Calculated properties

InGaZnO4 (amorphous), Ga atom (bonded to 5 O; 3.68 Å from the defect) at an O vacancy (charge +2; the missing O was bonded to 2 In and 1 Zn; nearest metals Zn at 2.1 Å, In at 2.2 Å, In at 2.4 Å, Ga at 3.1 Å and Ga at 3.4 Å)
functional: DFT (r2SCAN)
remark: not checked against measurements; a learned potential made the glass; without the cell's charged background, about 0.2 eV higher per unit of positive charge; with the core hole its sign may differ
Ga 1s binding energy shift in the initial-state approximation, relative to the Ga mean in the pristine film: -0.28 eV
initial-state Ga 1s core-level binding energy shift relative to the same atom in the defect-free structure: 0.26 eV

SiF2 adsorbed on Si/Ti-terminated Ti5Si3(0001)
functional: r2SCAN+rVV10//rev-vdW-DF2
remark: the same calculation in rev-vdW-DF2 missed its lab check; run without spin, with rev-vdW-DF2's change with spin added; the program warned about an electronic state
Ead (negative = bound): -3.06 eV
formation energy relative to HF(g), SiH4(g) and H2(g): -3.91 eV

aqueous-phase silicon–oxygen bond scission by HF in silicon oxynitride modeled as the Si(NH2)(OH)2-OSiH3 cluster, 3 additional explicit H₂O, etchant at 1 mol L⁻¹, alternative pathway (associative) rather than the lowest found
functional: PBE0-D3(BJ)/SMD//B3LYP-D4
remark: this method missed its lab check
free energy of activation ΔG_act (25 °C, max. rise from reactants or any prior minimum): 80.3 kJ mol⁻¹

diamond cubic Si (space group Fd-3m), Al on Si's site next to interstitial Fe, charge 0, spin 3/2, about Cs symmetry, nucleus: Fe with 9 Si at 2.45 to 2.80 Å and 1 Al at 2.46 Å, part of the defect and with the most spin
functional: PBEsol on HSE06 geometries
remark: transition-metal guests' couplings missed their lab check; the orbital term is left out, and may be large
⁵⁷Fe isotropic HFC constant: -11.3 MHz
b(⁵⁷Fe) in A∥ = a + 2b: 1.27 MHz

amorphous InGaZnO_x (In/Ga/Zn molar ratio 2/2/1), In atom (bonded to 6 O at 2.13 to 2.35 Å), defect-free quenched configuration #1
functional: LAK on r2SCAN geometries
remark: such values missed their lab check, which had only other elements; a learned potential made the glass
QCC C_Q for In-115: 194 MHz

O interstitial near the amorphous SiO2/amorphous InGaZnO4 interface, 1.7 Å into the amorphous InGaZnO4 from interface 2, bonded to 1 O at charge +2, bonded to 1 Ga + 1 In + 1 Zn at charge -2, Fermi level at the VBM of amorphous InGaZnO4, against O2 molecules
functional: HISS
remark: one site in one model; not converged with the cell's size; not checked against measurements
defect formation energy in charge state +2: -1.29 eV
defect formation energy in charge state -1: 4.24 eV
defect formation energy in charge state -2: 6.17 eV

hydroxylated α-cristobalite SiO2(101) (single silanols, 4.9 OH/nm²), surface O atom (bonded to H and Si, and to Hf of the adsorbate; level with the adsorbate-free surface's top heavy atom) beside the adsorbed product of the step O-Hf(NEt2)3* + NH3 → O-Hf(NH2)(NEt2)2* + HNEt2 (earlier: Hf(NEt2)4 binds at O-H and loses NEt2 as HNEt2), areal coverage of 0.61 per square nanometer
functional: r2SCAN ΔSCF on r2SCAN+rVV10 geometries
remark: its lab check passed, but had no case like this; the product may have lower forms
O 1s core-level binding energy (CLBE, from the surface's pre-adsorption vacuum level, aligned to one measured peak): 538.86 eV
O 1s relative binding energy (substrate line set to zero): 0.89 eV
initial-state contribution to the O 1s core-level shift relative to the substrate peak: 0.83 eV
screening component of the substrate-referenced oxygen 1s binding-energy shift: 0.06 eV

amorphous In-Ga-Zn oxide (In:Ga:Zn = 1:2:1), Ga atom (bonded to 4 O at 1.80 to 1.93 Å) (the higher in coupling of 2 such), defect-free, quenched sample 3
functional: r2SCAN with semicore states
remark: such values missed their lab check; a learned potential made the glass
⁷¹Ga NMR quadrupolar coupling parameter C_Q: 18.1 MHz

GaN (wurtzite), Gd content 33.3% of cation sites, (0001) thin film under -2% biaxial strain, one quasirandom Ga32Gd16N48 supercell
functional: DFT-LDA
remark: not checked against measurements
lattice parameter a: 3.306 Å
c lattice parameter: 5.412 Å

atomic H adsorbed on Mo(110) precovered with 12.5 NH per nm², 1.12 nm² cell
functional: optB88-vdW//rev-vdW-DF2
remark: the same calculation in rev-vdW-DF2 missed its lab check on clean surfaces
formation energy w.r.t. H2 gas: -0.35 eV
change in adsorbate binding energy from the clean surface (positive = weakened, negative = strengthened): 0.32 eV

CF2_ads on rhodium (111)
functional: RPBE//rev-vdW-DF2
remark: the same calculation in rev-vdW-DF2 missed its lab check
formation energy relative to HF(g), CH4(g) and H2(g): 2.63 eV

hydrogenated amorphous silicon-carbon alloy (a-SiC:H) with 42 at.% H (model composition Si40C44H60), reaction Si-H + NH3 → Si-NH2 + H2 of one molecule with one Si-H bond, for one typical Si–H bond of length 1.49 Å, with Si bound to 2 H and 2 C and the departing H bound to 1 Si
functional: PBE0-D3(BJ) on r2SCAN+rVV10 geometries
remark: barely checked against measurements; the glass is a bond-switching model; probably about 0.2 eV too low, to judge by coupled cluster on molecules
transition state energy ETS (referenced to the free gas and pristine glass): 1.81 eV
E_act with respect to the molecule's most favorable state next to the bond: 1.87 eV

gas-phase reaction Al(Me-amd)I2 → Al(Me-amd)I + I, Me-amd: N,N'-dimethylacetamidinate
functional: a collision-limit estimate on CCSD(T)//PBE0-D3(BJ) with Lindemann falloff
remark: not checked against measurements
log10 of the upper-bound rate coefficient in s⁻¹ (300 °C, 100 Pa N2 buffer gas): -15.9

hydroxylated monoclinic HfO2(-111), with 2.3 terminal OH and 2.3 bridging OH per nm², C atom (bonded to 2 F and 2 C; one of 4 alike) of intact adsorbed octafluorocyclobutane, coverage 0.76 per nm²
functional: PBEsol ΔSCF on r2SCAN+rVV10 geometries
remark: its lab check passed, but had no case like this
C 1s core-level binding energy (CLBE, from the surface's pre-adsorption vacuum level, aligned to one measured peak): 296.44 eV

Hf–N bond scission by HF(aq) in the Hf(OH)3-NHHf(OH)3 cluster model of an oxidized Hf nitride surface, 3 additional explicit waters, etchant concentration 1 mol/L, via initial coordination of the entering group to the metal
functional: ωB97M-V/SMD//B3LYP-D4
remark: this method missed its lab check; rough, as its top isn't a saddle; the metal has fewer neighbors than in many solids, so may react far more easily than its film; the metal may hold too few waters; ωB97M-V's barriers on metals are below measured ones; forms with a further bridge, which can be much lower, were left out
ΔE‡_elec(gas) contribution to ΔG‡ (25 °C): 79.1 kJ mol⁻¹
continuum solvation contribution to the Gibbs energy of activation at 25 °C: -9.3 kJ mol⁻¹
ΔZPE‡ at 25 °C: -15.6 kJ mol⁻¹
thermal enthalpy part of the Gibbs energy barrier at 25 °C: 4.7 kJ mol⁻¹
−TΔ‡S (25 °C): -12.2 kJ mol⁻¹

splitting of adsorbed MoO2Cl into adsorbed MoOCl and one oxygen adatom on the silicon-terminated (10-11) plane of hexagonal MoSi2
functional: rev-vdW-DF2
remark: this method missed its lab check; only an estimate, as no saddle converged
barrier height from the adsorbed reactant to the transition state: 0.66 eV

gaseous ZrClBr, name: bromochlorozirconium
functional: ωB97M-V//ωB97X-D3(BJ)
remark: the singlet is spin-contaminated, so the true gap is probably about twice this
electronic energy of the singlet state with respect to the triplet state: 0.09 eV

gaseous MoI2, name: molybdenum diiodide
functional: r2SCAN-D4//ωB97X-D3(BJ)
remark: not checked against measurements; probably a little low, as the bonds to iodine come out too short
vertical electron affinity: 2.11 eV
vertical photodetachment energy of the anion: 2.79 eV

the gas-phase oxidative addition Ru(C6H6) + Si2H6 → Ru(C6H6)(SiH3)2
functional: ωB97X-D3(BJ)
remark: a species has a lower, rearranged form; the bond is only partly broken in the product; a species is a high-lying triplet, not what would really form
Hirshfeld charge of the ruthenium atom in the product: 0.17 e

trigonal SrAl2Ge2 (space group P-3m1), after r2SCAN structural relaxation
functional: r2SCAN + SOC
remark: its Fermi surface is small, so slight doping could change this greatly; it has a gap, or nearly one, in some functional, so may be no metal
mean Fermi velocity vF: 3.54 ×10⁵ m/s

an adlayer of NH3 on Ni(111), 0.85 nm² cell
functional: rev-vdW-DF2
remark: not checked against measurements
adsorption energy per adsorbate averaged over the adlayer, 1.2 per square nanometre, negative if bound: -0.98 eV
adsorption energy per adsorbate averaged over the adlayer, 2.4 per square nanometre, negative if bound: -0.87 eV
adsorption energy per adsorbate averaged over the adlayer, 3.5 per square nanometre, negative if bound: -0.77 eV
adsorption energy per adsorbate averaged over the adlayer, 4.7 per square nanometre, negative if bound: -0.69 eV
adsorption energy per adsorbate averaged over the adlayer, 5.9 per square nanometre, negative if bound: -0.56 eV

beta-trisilicon tetranitride, vacancy on the N sublattice paired with a vacancy on the Si sublattice (VN–VSi), on N bonded to 3 Si at 1.73 Å on average, magnetization 3 μB per cell at charge +2 and 2 μB per cell at charge +1
functional: DFT (r2SCAN)
remark: the same atoms are lower as another defect; the spin is unsure; one charge would lose its carrier to a band; such energies were too low in their lab check
photon energy of vertical emission on electron capture at charge +2, if radiative: 4.67 eV
vertical optical ionization energy, hole to the valence band, initial charge state +2: 0.32 eV

orthorhombic molybdenum hemicarbide (space group Pbcn), migration of the Ni interstitial, lattice constants a < c < b
functional: RPBE on r2SCAN geometries
remark: not checked against measurements
in-plane migration barrier, (010) plane: 1.49 eV
barrier to long-range 3D migration: 1.53 eV
E_sol of Ni at the highest saddle point (μ_Ni = E_bulk): 4.66 eV

amorphous In-Ga-Zn oxide (In:Ga:Zn = 1:1:2), O atom (bonded to 1 In, 1 Ga and 1 Zn; 2.56 Å from the defect) at interstitial H (charge -1; as H on metal; nearest metals Zn at 1.7 Å, In at 2.1 Å, Zn at 2.3 Å, Ga at 2.6 Å and In at 3.2 Å)
functional: HSE06 on r2SCAN geometries
remark: such values missed their lab check; a learned potential made the glass; usually not the lowest form at this charge
electric quadrupole coupling constant C_Q of the O-17 nucleus: 4.83 MHz